Calculated properties

Sr3TlN in Pm-3m
functional: r2SCAN meta-GGA
mass density: 5.45 g/cc
E_hull (compound itself excluded from the hull): 34 meV/atom
density of states at the Fermi level: 0.53 per eV per atom

6R-TaS2
functional: optB86b-vdW
mass density: 7.09 g/cc
E_hull (compound itself excluded from the hull): -4 meV/atom
density of states at the Fermi level: 0.55 per eV per atom
experiment: TaS2 (trigonal): density = 7.1 g/cm³ (powder, pyknometric)

RbGaSn2O6 in C2/m
functional: r2SCAN+rVV10
mass density: 5.75 g/cc
E_hull (compound itself excluded from the hull): 23 meV/atom
cohesive energy per atom: 4.76 eV/atom

alpha-MoTe2
functional: r2SCAN meta-GGA
mass density: 7.20 g/cc
E_hull (compound itself excluded from the hull): -68 meV/atom
cohesive energy per atom: 3.69 eV/atom
experiment: density = 7.7 g/cm³ (hexagonal, 298 K), cohesive energy = 4.05 eV per atom (heats of formation)

ordered Mg0.2Hg0.8 in Im-3m
functional: DFT (PBEsol)
mass density: 10.29 g/cc
density of states at the Fermi level: 0.32 per eV per atom

Bi2O2Se in I4/mmm
functional: r2SCAN+rVV10
mass density: 9.58 g/cc
E_hull (compound itself excluded from the hull): -70 meV/atom
cohesive energy per atom: 3.81 eV/atom

Tl2BiSbS4 in Cm
functional: r2SCAN meta-GGA
mass density: 6.59 g/cc
cohesive energy per atom: 3.04 eV/atom

KTiO2(OH) in Pmma
functional: r2SCAN meta-GGA
mass density: 3.54 g/cc
cohesive energy per atom: 5.04 eV/atom

tetradymite-type Bi2TeSe2
functional: DFT (PBE)
mass density: 6.90 g/cc
E_hull (compound itself excluded from the hull): 33 meV/atom
cohesive energy per atom: 2.86 eV/atom
experiment: density = 7.94 g/cm³ (tetradymite structure, from X-ray cell)

Na6SnSb in P-6m2
functional: DFT (PBEsol)
mass density: 2.64 g/cc
density of states at the Fermi level: 0.49 per eV per atom

TlIn2Cl3 in Cmcm
functional: vdW-DF-cx
mass density: 5.24 g/cc

ordered Sr0.5Ca0.5I0.5Br1.5 in Pc
functional: r2SCAN+rVV10
mass density: 4.14 g/cc
E_hull (compound itself excluded from the hull): 38 meV/atom
cohesive energy per atom: 3.89 eV/atom

ordered ZnSiSb0.75As1.25 in P1
functional: r2SCAN meta-GGA
mass density: 4.90 g/cc
E_hull (compound itself excluded from the hull): 41 meV/atom
cohesive energy per atom: 3.07 eV/atom

Cu2Au2Sn5 in R3m
functional: r2SCAN+rVV10
mass density: 9.69 g/cc
E_hull (compound itself excluded from the hull): 40 meV/atom
cohesive energy per atom: 3.74 eV/atom
density of states at the Fermi level: 0.40 per eV per atom

double perovskite Ba2ScSbO6
functional: DFT (PBE)
mass density: 6.26 g/cc
E_hull (compound itself excluded from the hull): -101 meV/atom
cohesive energy per atom: 5.58 eV/atom
experiment: Ba2ScSbO6 (tetragonal): density = 6.54 g/cm³

KTl2AlF6 in Fm-3m
functional: r2SCAN meta-GGA
mass density: 6.03 g/cc
E_hull (compound itself excluded from the hull): -10 meV/atom
cohesive energy per atom: 4.36 eV/atom